Task: estimate the RPBE on r²SCAN geometries result for amorphous Zr41Si11N48 with one Zr atom replaced by Pd (mean over sites) (remark: not checked against measurements; a learned potential made the glass; some hops differ from the host atom's; other atoms move most in some hops; some hops don't start from their lowest state; sites were chosen for an easy hop of the host's atom).
Answer: Ea(vacancy hop) − Ea(Zr self-hop), from barrier difference minus vacancy binding -1.39 eV

Task: estimate the PBEsol on r²SCAN geometries result for amorphous Zr41Si11N48 with one Zr atom replaced by In (mean over sites) (remark: not checked against measurements; a learned potential made the glass; some hops differ from the host atom's; other atoms move most in some hops; sites were chosen for an easy hop of the host's atom).
Answer: Ea(vacancy hop) − Ea(Zr self-hop), from barrier difference minus vacancy binding -1.55 eV

Task: estimate the PBEsol on r²SCAN geometries result for amorphous Ru50Zr50 with one Zr atom replaced by Pd (mean over sites) (remark: the same calculation in r2SCAN missed its lab check; a learned potential made the glass; some hops end in hardly any well; only 1 site gave a value; sites were chosen for an easy hop of the host's atom).
Answer: Ea(vacancy hop) − Ea(Zr self-hop), from barrier difference minus vacancy binding 0.07 eV